DFT results

[HSE06, as a correction to r²SCAN+rVV10] cubic BaTiO3 (space group Pm-3m, no. 221), (1 0 0) surface plane, against: water (remark: from the mean of two faces 4.0 eV apart; the crystal distorts in a learned potential): HSE06 ionisation potential (IP) = 5.65 eV, HSE06 electron affinity = 2.41 eV; vs observed: BaTiO3 (P4mm): electron affinity = 3.82 eV
[r²SCAN] YNiBC (space group P4/nmm, no. 129), (0 0 1) surface plane, nonmagnetic calculation: work function φ = 2.91 eV
[r²SCAN] Pd4SiSb (space group Pnma, no. 62): D_calc = 9.99 g/cm^3, energy relative to competing phases = 5 meV/atom, cohesive energy per atom = 4.50 eV/atom, DOS at EF = 0.33 per eV per atom
[r²SCAN] Mg2Mn3O8 (space group P63mc, no. 186), (10-13) surface plane (remark: may be polar): surface energy γ = 1.48 J m⁻²
[r²SCAN] Zr3Cd4 (space group I4/mmm): D_calc = 7.96 g/cm^3, energy relative to competing phases = 3 meV/atom, cohesive energy per atom = 3.19 eV/atom, DOS at EF = 0.64 per eV per atom
[r²SCAN+rVV10] MgCdTeS (space group R3m): enthalpy of formation = -0.95 eV/atom
[r²SCAN] Pb8Zr4Ti3SiO24 (space group I4mm), (100) surface: IP = 5.29 eV
[r²SCAN] NbIr2 (space group I41/amd, no. 141), (1 1 6) surface plane: surface energy γ = 2.52 J m⁻²
[r²SCAN+U] Fe9Ti7O24 (space group P1, no. 1): D_calc = 4.81 g/cm^3, energy relative to competing phases = 9 meV/atom
[the study of adsorption in HSE06+D4 (starting from r²SCAN's structures)] Cu2ZrSe3 (space group C2/m), (20-1) surface: ΔE_ads of O (HSE06-D4) = 1.44 eV, ΔE_ads of S (HSE06-D4) = 0.41 eV, ΔE_O* − ΔE_S* at the HSE06-D4 level = 1.025 eV
[r²SCAN] ScPt2In2 (space group P-3m1, no. 164), neutral Sc vacancy, at the Sc-rich extreme: E_f = 3.55 eV
[r²SCAN+rVV10] Zn3SeS2 (space group Cmc21, no. 36): enthalpy of formation = -0.92 eV/atom
[r²SCAN+rVV10] Hg2ZnS3 (space group Cmc21, no. 36), (1 0 0) surface plane: semilocal EA = 5.27 eV, ionization potential (semilocal DFT) = 5.90 eV
[the study of adsorption in HSE06+D4 (starting from r²SCAN's structures)] fergusonite YNbO4 (space group C2/c), (010) surface: OH adsorption energy (HSE06+D4) = 2.12 eV
[r²SCAN] Ca2Zn15Ga2 (space group R-3m, no. 166): D_calc = 6.56 g/cm^3, energy relative to competing phases = 38 meV/atom, cohesive energy per atom = 1.89 eV/atom, DOS at EF = 0.22 per eV per atom
[r²SCAN+rVV10] Tl2Ti4O9 (space group C2/m, no. 12): D_calc = 6.03 g/cm^3, energy relative to competing phases = 3 meV/atom, cohesive energy per atom = 6.21 eV/atom
[r²SCAN] Er2PdAl3 (space group P63/mmc, no. 194): current spin polarization P (majority minus minority) = 0.00 %, smallest principal value of the plasma frequency tensor = 3.33 eV, largest principal value of the plasma frequency tensor = 4.03 eV, ρ0λ = 15.8 10⁻¹⁶ Ω m², product of bulk resistivity and mean free path along the most favourable axis = 12.5 10⁻¹⁶ Ω m², ρλ along the worst axis = 18.1 10⁻¹⁶ Ω m²
[r²SCAN] Cs2TeO2F4 (space group I4/mmm): D_calc = 4.26 g/cm^3, energy relative to competing phases = -61 meV/atom, cohesive energy per atom = 3.68 eV/atom
[r²SCAN+rVV10] rhombohedral Ge4Sb2Te7: D_calc = 6.26 g/cm^3, energy relative to competing phases = 28 meV/atom, cohesive energy per atom = 3.07 eV/atom; vs observed: density = 6.408 g/cm³ (trigonal, calculated from lattice parameters)
[r²SCAN+rVV10] Hg3S2F2 (space group I213, no. 199): calculated E_gap = 2.41 eV
[r²SCAN] Ni4Si (space group Cmmm), (010) surface: surface energy γ = 2.43 J m⁻²
[r²SCAN] Pd13S2 (space group P-1, no. 2): magnetic moment = 0.00 μB/atom
[r²SCAN+rVV10] Ca11Cu4In9 (space group Cmmm, no. 65): D_calc = 4.77 g/cm^3, energy relative to competing phases = 40 meV/atom, cohesive energy per atom = 3.13 eV/atom, DOS at EF = 0.43 per eV per atom
[r²SCAN+rVV10] CdAs4 (space group P21/c, no. 14): D_calc = 5.68 g/cm^3, energy relative to competing phases = 4 meV/atom, cohesive energy per atom = 2.79 eV/atom, DOS at EF = 0.01 per eV per atom